{"compound": "orthorhombic NiZrSnS₃", "space_group": "Cmcm, orthorhombic", "method": "r2SCAN+rVV10", "reflectance at 450 nm [%]": 43, "reflectance at 550 nm [%]": 43, "reflectance at 633 nm [%]": 47, "reflectance at 650 nm [%]": 48}
{"compound": "monoclinic La₃MgRh", "space_group": "C2/m, monoclinic", "method": "r2SCAN", "reflectance at 450 nm [%]": 52, "reflectance at 550 nm [%]": 56, "reflectance at 633 nm [%]": 61, "reflectance at 650 nm [%]": 62}